Calculated properties

Crystal; Case; Functional; Remark; Result
rutile TiO2; (110) film at -0.5% biaxial strain, space group Imma; GGA-PBEsol; "not checked against measurements; its symmetry isn't settled; a negative frequency is imaginary"; "lowest zone-centre optical mode frequency (24-atom cell, LO–TO splitting neglected) -14 cm-1; frequency of the highest zone-center optical mode (24 atoms per cell, no LO/TO splitting) 803 cm-1"
rutile cell of 8 TiO2 formula units with 1 Ti replaced with Al and 1 H inserted interstitially; coherent epitaxial (110) film on MoO2, most stable of the arrangements tested, P1 structure; GGA-PBEsol; not checked against measurements; "lowest zone-centre optical mode frequency (25-atom cell, LO–TO splitting neglected) 82 cm-1; frequency of the highest zone-center optical mode (25 atoms per cell, no LO/TO splitting) 3385 cm-1"
perovskite-type SrTiO3 in which barium replaces 1 of the strontium atoms in 4 formula units; film with 0% biaxial strain in the (001) plane, Pm symmetry; GGA-PBEsol; "not checked against measurements; for one orientation of the dopants"; "lowest zone-centre optical mode frequency (20-atom cell, LO–TO splitting neglected) 34 cm-1; frequency of the highest zone-center optical mode (20 atoms per cell, no LO/TO splitting) 814 cm-1"
perovskite (SrHfO3)_8 cell with 1 H inserted interstitially and Al occupying 1 of the Hf positions; most stable configuration found, fully relaxed cell, P1 symmetry; GGA-PBEsol; not checked against measurements; "lowest zone-centre optical mode frequency (41-atom cell, LO–TO splitting neglected) 51 cm-1; frequency of the highest zone-center optical mode (41 atoms per cell, no LO/TO splitting) 2746 cm-1"
perovskite LaLuO3; (001) film at -3% biaxial strain, space group P21/m; GGA-PBEsol; not checked against measurements; "lowest zone-centre optical mode frequency (20-atom cell, LO–TO splitting neglected) 64 cm-1; frequency of the highest zone-center optical mode (20 atoms per cell, no LO/TO splitting) 678 cm-1"
rutile cell of 8 TiO2 formula units with 2 Ti replaced with Ga and 1 O atom removed; most stable configuration found, (110)-oriented film, 0% in-plane biaxial strain, P1 symmetry; GGA-PBEsol; "not checked against measurements; for one orientation of the dopants"; "lowest zone-centre optical mode frequency (23-atom cell, LO–TO splitting neglected) 62 cm-1; frequency of the highest zone-center optical mode (23 atoms per cell, no LO/TO splitting) 834 cm-1"
rutile cell of 8 TiO2 formula units with 2 Ti replaced with Al and 1 O atom removed; lowest arrangement found, (101) film strained 50% of the way to the lattice of SnO2, space group P1; GGA-PBEsol; not checked against measurements; "lowest zone-centre optical mode frequency (23-atom cell, LO–TO splitting neglected) 79 cm-1; frequency of the highest zone-center optical mode (23 atoms per cell, no LO/TO splitting) 834 cm-1"
rutile cell of 12 TiO2 formula units with 2 Ti replaced with Nd and 1 O atom removed; most stable configuration found, fully relaxed cell, P1 symmetry; GGA-PBEsol; "not checked against measurements; the rutile cell is partly reconstructed; the rutile cell can't hold a distortion that may lower it"; "lowest zone-centre optical mode frequency (35-atom cell, LO–TO splitting neglected) 46 cm-1; frequency of the highest zone-center optical mode (35 atoms per cell, no LO/TO splitting) 856 cm-1"
perovskite SrTiO3 with 1 In for Ti and 1 interstitial H in 4 formula units; lowest arrangement found, stress-free, space group P1; GGA-PBEsol; not checked against measurements; "lowest zone-centre optical mode frequency (21-atom cell, LO–TO splitting neglected) 49 cm-1; frequency of the highest zone-center optical mode (21 atoms per cell, no LO/TO splitting) 2545 cm-1"
rutile TiO2 with 1 Sn for Ti in 8 formula units; (001) film at +2% biaxial strain, space group P1; GGA-PBEsol; not checked against measurements; "lowest zone-centre optical mode frequency (24-atom cell, LO–TO splitting neglected) 54 cm-1; frequency of the highest zone-center optical mode (24 atoms per cell, no LO/TO splitting) 766 cm-1"
perovskite-type SrTiO3; pseudomorphic (001) layer, equibiaxial strain -2%, crystal symmetry I4cm; GGA-PBEsol; not checked against measurements; "lowest zone-centre optical mode frequency (20-atom cell, LO–TO splitting neglected) 89 cm-1; frequency of the highest zone-center optical mode (20 atoms per cell, no LO/TO splitting) 836 cm-1"
Ba-alloyed RP Sr2TiO4 (4 Sr → Ba per 4 f.u.); lowest in energy of the arrangements tried, relaxed to σij = 0, P4/nmm space group; GGA-PBEsol; not checked against measurements; "lowest zone-centre optical mode frequency (28-atom cell, LO–TO splitting neglected) 54 cm-1; frequency of the highest zone-center optical mode (28 atoms per cell, no LO/TO splitting) 765 cm-1"
perovskite CaTiO3 with 1 Sc for Ti and 1 Nb for Ti in 8 formula units; lowest arrangement found, stress-free, space group P1; GGA-PBEsol; not checked against measurements; "lowest zone-centre optical mode frequency (40-atom cell, LO–TO splitting neglected) 56 cm-1; frequency of the highest zone-center optical mode (40 atoms per cell, no LO/TO splitting) 812 cm-1"
perovskite SrHfO3 with 1 Y for Hf and 1 Nb for Hf in 8 formula units; lowest arrangement found, stress-free, space group P-1; GGA-PBEsol; not checked against measurements; "lowest zone-centre optical mode frequency (40-atom cell, LO–TO splitting neglected) 60 cm-1; frequency of the highest zone-center optical mode (40 atoms per cell, no LO/TO splitting) 801 cm-1"
TiO2 (rutile phase, 8-f.u. supercell, 1 Ti replaced with Zr); relaxed to zero stress, C2/m symmetry; GGA-PBEsol; not checked against measurements; "lowest zone-centre optical mode frequency (24-atom cell, LO–TO splitting neglected) 30 cm-1; frequency of the highest zone-center optical mode (24 atoms per cell, no LO/TO splitting) 800 cm-1"
rutile modification of TiO2; (111) film strained 50% of the way to the lattice of RhO2, space group Imma; GGA-PBEsol; not checked against measurements; "lowest zone-centre optical mode frequency (24-atom cell, LO–TO splitting neglected) 21 cm-1; frequency of the highest zone-center optical mode (24 atoms per cell, no LO/TO splitting) 809 cm-1"
perovskite BaTiO3 with 5 Zr for Ti in 8 formula units; one quasi-random cell, stress-free, space group Pm; GGA-PBEsol; "not checked against measurements; functionals give different space groups"; "lowest zone-centre optical mode frequency (40-atom cell, LO–TO splitting neglected) 68 cm-1; frequency of the highest zone-center optical mode (40 atoms per cell, no LO/TO splitting) 817 cm-1"
perovskite SrTiO3 supercell of 4 formula units with 1 Ti replaced by Ca and 1 O removed; lowest in energy of the arrangements tried, relaxed to σij = 0, Cm space group; GGA-PBEsol; "not checked against measurements; the perovskite cell is partly reconstructed"; "lowest zone-centre optical mode frequency (19-atom cell, LO–TO splitting neglected) 86 cm-1; frequency of the highest zone-center optical mode (19 atoms per cell, no LO/TO splitting) 799 cm-1"
perovskite-type LaScO3; (111)-oriented film under 0% biaxial strain, Pnma phase; GGA-PBEsol; "not checked against measurements; functionals give different space groups"; "lowest zone-centre optical mode frequency (20-atom cell, LO–TO splitting neglected) 89 cm-1; frequency of the highest zone-center optical mode (20 atoms per cell, no LO/TO splitting) 657 cm-1"
(001)-stacked superlattice of perovskite-structured SrTiO3 and BaZrO3; 2 cation layers alternating with 2, unstressed Pc phase; GGA-PBEsol; not checked against measurements; "lowest zone-centre optical mode frequency (40-atom cell, LO–TO splitting neglected) 56 cm-1; frequency of the highest zone-center optical mode (40 atoms per cell, no LO/TO splitting) 817 cm-1"
rutile modification of TiO2; (100) film at 50% of the full misfit strain on WO2, space group C2; GGA-PBEsol; not checked against measurements; "lowest zone-centre optical mode frequency (24-atom cell, LO–TO splitting neglected) 19 cm-1; frequency of the highest zone-center optical mode (24 atoms per cell, no LO/TO splitting) 793 cm-1"
SrTiO3 (perovskite, 4 f.u. cell, 1 La in place of Sr, 1 Al in place of Ti); most stable configuration found, (111)-oriented film, 0% in-plane biaxial strain, P1 symmetry; GGA-PBEsol; "not checked against measurements; for one orientation of the dopants"; "lowest zone-centre optical mode frequency (20-atom cell, LO–TO splitting neglected) 53 cm-1; frequency of the highest zone-center optical mode (20 atoms per cell, no LO/TO splitting) 810 cm-1"
anatase TiO2:Sc,Mo (2 Sc and 1 Mo at Ti sites, 8-formula-unit cell); lowest in energy of the arrangements tried, relaxed to σij = 0, Cm space group; GGA-PBEsol; not checked against measurements; "lowest zone-centre optical mode frequency (24-atom cell, LO–TO splitting neglected) 33 cm-1; frequency of the highest zone-center optical mode (24 atoms per cell, no LO/TO splitting) 859 cm-1"
anatase TiO2 with 1 Y for Ti and 1 Sb for Ti in 8 formula units; lowest arrangement found, stress-free, space group P1; GGA-PBEsol; not checked against measurements; "lowest zone-centre optical mode frequency (24-atom cell, LO–TO splitting neglected) 52 cm-1; frequency of the highest zone-center optical mode (24 atoms per cell, no LO/TO splitting) 879 cm-1"